When YMgZn2 (space group P63/mmc) is calculated with r2SCAN, the wavelength of the reflectance dip is 420 nm and the reflectance at the dip minimum is 49 %. When ZrIr₇ (space group Fm3̄m, cubic) is calculated with r2SCAN, the wavelength of the reflectance dip is 450 nm and the reflectance at the dip minimum is 59 %. When Ba3Si5 (space group Cmcm) is calculated with r2SCAN, the wavelength of the reflectance dip is 630 nm and the reflectance at the dip minimum is 33 %. When Ba₃SnSb₂O₉ (space group P3̄m1, trigonal) is calculated with r2SCAN, the wavelength of the reflectance dip is 500 nm and the reflectance at the dip minimum is 3 %. When Fe2MoAl (space group Fm-3m) is calculated with r2SCAN, the wavelength of the reflectance dip is 550 nm and the reflectance at the dip minimum is 53 %. When ZrRhPdAl (space group F-43m) is calculated with r2SCAN, the wavelength of the reflectance dip is 500 nm and the reflectance at the dip minimum is 34 %. We ran r2SCAN+rVV10 on SrSnSb (space group Cmcm, orthorhombic) and found that its wavelength of the reflectance dip is 680 nm and its reflectance at the dip minimum is 32 %. When La₃SeS₂ (space group Immm, orthorhombic) is calculated with r2SCAN+rVV10, the wavelength of the reflectance dip is 520 nm and the reflectance at the dip minimum is 17 %. We ran r2SCAN on NbPd6Al (space group P4/mmm) and found that its wavelength of the reflectance dip is 650 nm and its reflectance at the dip minimum is 59 %. We ran r2SCAN on Mg3Ni2Sn (space group Fd-3m) and found that its wavelength of the reflectance dip is 510 nm and its reflectance at the dip minimum is 58 %. When La2Pd2Pb (space group P4/mbm) is calculated with r2SCAN, the wavelength of the reflectance dip is 530 nm and the reflectance at the dip minimum is 43 %. When NbPtGa₂ (space group P4/mmm, tetragonal) is calculated with r2SCAN, the wavelength of the reflectance dip is 400 nm and the reflectance at the dip minimum is 45 %. We ran r2SCAN on CaRhCuGe₂ (space group I4̄m2, tetragonal) and found that its wavelength of the reflectance dip is 500 nm and its reflectance at the dip minimum is 30 %. When NaYPd₆O₈ (space group Pm3̄, cubic) is calculated with r2SCAN, the wavelength of the reflectance dip is 550 nm and the reflectance at the dip minimum is 30 %. We ran r2SCAN on LaAgAsO (space group P4/nmm, tetragonal) and found that its wavelength of the reflectance dip is 730 nm and its reflectance at the dip minimum is 9 %. We ran r2SCAN on BaInGa (space group P6̄m2, hexagonal) and found that its wavelength of the reflectance dip is 610 nm and its reflectance at the dip minimum is 28 %. When Y₃AgAl₂ (space group P4/mmm, tetragonal) is calculated with r2SCAN, the wavelength of the reflectance dip is 440 nm and the reflectance at the dip minimum is 54 %. We ran r2SCAN+rVV10 on CaIrBi₂ (space group P4/nmm, tetragonal) and found that its wavelength of the reflectance dip is 430 nm and its reflectance at the dip minimum is 41 %. When Hf3Mn2Ni (space group P4/mmm) is calculated with r2SCAN, the wavelength of the reflectance dip is 570 nm and the reflectance at the dip minimum is 47 %. When NbRuB (space group P-62m) is calculated with r2SCAN, the wavelength of the reflectance dip is 510 nm and the reflectance at the dip minimum is 53 %. When Hf₄AuC₂As (space group P6̄m2, hexagonal) is calculated with r2SCAN, the wavelength of the reflectance dip is 460 nm and the reflectance at the dip minimum is 35 %. We ran r2SCAN on Mg₄Zn₃Ga₄ (space group P2/m, monoclinic) and found that its wavelength of the reflectance dip is 660 nm and its reflectance at the dip minimum is 75 %. When La2GaSb4 (space group P-4m2) is calculated with r2SCAN+rVV10, the wavelength of the reflectance dip is 670 nm and the reflectance at the dip minimum is 42 %. When SrZnIn₃ (space group I4mm, tetragonal) is calculated with r2SCAN, the wavelength of the reflectance dip is 580 nm and the reflectance at the dip minimum is 58 %. When CaPd₂Zn (space group R3̄m, rhombohedral) is calculated with r2SCAN, the wavelength of the reflectance dip is 390 nm and the reflectance at the dip minimum is 40 %. We ran r2SCAN on CaPdSi (space group Pnma, orthorhombic) and found that its wavelength of the reflectance dip is 510 nm and its reflectance at the dip minimum is 33 %. When YPt4In (space group F-43m) is calculated with r2SCAN, the wavelength of the reflectance dip is 700 nm and the reflectance at the dip minimum is 52 %. We ran r2SCAN on Ba2Pt3CuGa4 (space group P-4m2) and found that its wavelength of the reflectance dip is 420 nm and its reflectance at the dip minimum is 41 %. When CrFe₄Pt (space group F4̄3m, cubic) is calculated with r2SCAN, the wavelength of the reflectance dip is 530 nm and the reflectance at the dip minimum is 54 %. We ran r2SCAN on YVSn (space group P4/nmm, tetragonal) and found that its wavelength of the reflectance dip is 570 nm and its reflectance at the dip minimum is 40 %. When Sc₄PNS₂ (space group P2/m, monoclinic) is calculated with r2SCAN, the wavelength of the reflectance dip is 610 nm and the reflectance at the dip minimum is 19 %. When ScInSn₂ (space group P4/mmm, tetragonal) is calculated with r2SCAN, the wavelength of the reflectance dip is 420 nm and the reflectance at the dip minimum is 51 %.